Calculated properties

Within HSE06 hybrid DFT, Sr8PtSi2O14 (C2) (remark: or more) is found to have an effective mass m* of electrons along the axis of largest mass from the HSE06 hybrid functional of 50 m_e.
Within HSE06 hybrid DFT, Ca2V2O7 (P-1) (remark: or more) is found to have an effective mass m* of electrons along the axis of largest mass from the HSE06 hybrid functional of 50 m_e.